Hf3 N7 Ti4 (#71), strained +1.2% in shear between [100] and [010] by DFT (PBE) => density of states within about 0.4 eV of the Fermi level 0.390 states/eV per atom, energy relative to the unstrained cell 0.693 meV/atom, shear stress 1.751 GPa
Co1 Cu1 Sb6 (#31), ε = +4.5% along [010], all other strain components zero by r2SCAN+rVV10 => density of states within about 0.4 eV of the Fermi level 0.492 states/eV per atom
Al1 C4 Si1 Ti6 (#187) by r2SCAN meta-GGA (remark: doubtful: the average over energy may be far from the value at the Fermi level itself, and can even change the other way) => density of states within about 0.4 eV of the Fermi level 0.297 states/eV per atom
Ag3 Cu1 In8 (#21), ε_biax = -4.5% in the (001) plane, all other strains zero by r2SCAN meta-GGA (remark: doubtful) => density of states within about 0.4 eV of the Fermi level 0.278 states/eV per atom, energy relative to the unstrained cell 54.97 meV/atom
B7 In1 P8 (#25), P = 1.5 GPa by GFN1-xTB (tight binding) (remark: doubtful: it relaxed to a cell whose proportions differ from the given one's by over 8%) => density of states within about 0.4 eV of the Fermi level 0.103 states/eV per atom
TaW3S8 (Pmm2), +2% biaxial strain in the (010) plane, other dimensions held by PBE+D3(BJ) => density of states within about 0.4 eV of the Fermi level 0.212 states/eV per atom, energy relative to the unstrained cell 12.11 meV/atom, mean in-plane stress, positive in tension 5.396 GPa
ZrMoO4 (P21) by DFT (PBE) => density of states within about 0.4 eV of the Fermi level 0.415 states/eV per atom
Mo2 S5 Se3 Sn2 (#8) by rev-vdW-DF2 (remark: doubtful: the average over energy may be far from the value at the Fermi level itself, and can even change the other way) => density of states within about 0.4 eV of the Fermi level 0.466 states/eV per atom
Fe1 Pd2 Pt1 (#69), ferromagnetic (010) sheets with alternating magnetization by DFT (PBE) => density of states within about 0.4 eV of the Fermi level 1.064 states/eV per atom, largest spin moment on one atom 3.185 μB, energy relative to the ferromagnetic start 105.6 meV per Fe atom
Mn2 Te4 Zn1 (#227) by DFT (PBEsol) => density of states within about 0.4 eV of the Fermi level 0.446 states/eV per atom, spin polarisation near the Fermi level 50.77 %, largest spin moment on one atom 3.732 μB
Co8 Ge1 Si3 (#6) by DFT (PBEsol) => density of states within about 0.4 eV of the Fermi level 0.994 states/eV per atom, spin polarisation near the Fermi level -5.95 %, largest spin moment on one atom 0.329 μB
MnCoPd2 (Pmmm) by DFT-LDA => density of states within about 0.4 eV of the Fermi level 1.129 states/eV per atom, largest spin moment on one atom 3.281 μB
Mn1 Ni1 (#38) by r2SCAN meta-GGA => density of states within about 0.4 eV of the Fermi level 0.877 states/eV per atom, largest spin moment on one atom 3.229 μB
Se4 V1 Zr1 (#7), (001) in-plane biaxial strain of +0.8% by DFT-LDA => density of states within about 0.4 eV of the Fermi level 0.393 states/eV per atom, spin polarisation near the Fermi level 70.94 %, largest spin moment on one atom 1.474 μB, energy relative to the unstrained cell 0.976 meV/atom, mean in-plane stress, positive in tension 0.958 GPa
Cr1 Mo5 N8 Zr2 (#10), P = 9 GPa by r2SCAN meta-GGA => density of states within about 0.4 eV of the Fermi level 0.431 states/eV per atom
Ag5 Cu1 Sn6 (#164), (0001) in-plane biaxial strain of -1.5% by vdW-DF-cx => density of states within about 0.4 eV of the Fermi level 0.355 states/eV per atom, mean in-plane stress, positive in tension -1.948 GPa
C5 Ge1 Si4 Sn2 (#6), uniaxially strained by +1% along [100] by DFT-LDA => density of states within about 0.4 eV of the Fermi level 0.086 states/eV per atom
As2 Nb5 P4 Ta1 (#44), uniaxially strained by -1% along [001] by SCAN => density of states within about 0.4 eV of the Fermi level 0.225 states/eV per atom
C5 Si4 Ti2 (#166) by rVV10 => density of states within about 0.4 eV of the Fermi level 0.239 states/eV per atom
Nb1 S7 Se1 W3 (#156), ε = +1.6% along [11-20], all other strain components zero by optB88-vdW => density of states within about 0.4 eV of the Fermi level 0.204 states/eV per atom
Sn4C9Si3 (P3m1), at 2 GPa by DFT (PBE) => density of states within about 0.4 eV of the Fermi level 0.168 states/eV per atom
Al1 B7 Sb8 (#187) by PBE+D3(BJ) => density of states within about 0.4 eV of the Fermi level 0.318 states/eV per atom
Cd3 Mg1 S6 Sn2 (#99) by optB88-vdW (remark: doubtful) => density of states within about 0.4 eV of the Fermi level 0.126 states/eV per atom
Ba2CaNb3O9 (Cmmm), -1% uniaxial strain along [100] by DFT (PBE) => density of states within about 0.4 eV of the Fermi level 0.235 states/eV per atom
Re2Mo2S7Se (P3m1) by DFT-LDA => density of states within about 0.4 eV of the Fermi level 0.432 states/eV per atom
Si8C7Ge (Pm) by DFT (PBE) => density of states within about 0.4 eV of the Fermi level 0.073 states/eV per atom
C2 N4 Nb3 W3 (#8), ε_biax = +2.25% in the (001) plane, all other strains zero by r2SCAN meta-GGA => density of states within about 0.4 eV of the Fermi level 0.160 states/eV per atom, mean in-plane stress, positive in tension 17.32 GPa
Cr1 Nb1 S4 (#65), ferromagnetic order by DFT (PBE) => density of states within about 0.4 eV of the Fermi level 0.475 states/eV per atom, spin polarisation near the Fermi level 35.01 %, largest spin moment on one atom 2.197 μB
Mo1 Si8 W3 (#10) by optB86b-vdW => density of states within about 0.4 eV of the Fermi level 0.130 states/eV per atom
C4 Nb5 Ti1 W2 (#6), uniaxially strained by +0.8% along [001] by DFT (PBEsol) => density of states within about 0.4 eV of the Fermi level 0.432 states/eV per atom, energy relative to the unstrained cell 0.813 meV/atom, uniaxial stress, positive in tension 2.858 GPa
Ge7C (C2/m), +2.25% biaxial strain in the (001) plane, other dimensions held by DFT (PBEsol) => density of states within about 0.4 eV of the Fermi level 0.135 states/eV per atom, mean in-plane stress, positive in tension 4.061 GPa
CuZnO2 (R3m) by DFT (PBE) => density of states within about 0.4 eV of the Fermi level 0.662 states/eV per atom, energy relative to the P-4m2 order -17.35 meV/atom